First-principles data

Formula	Space group	Theory	Bulk modulus [GPa]
Er3Fe2C3	Pnma	r²SCAN	119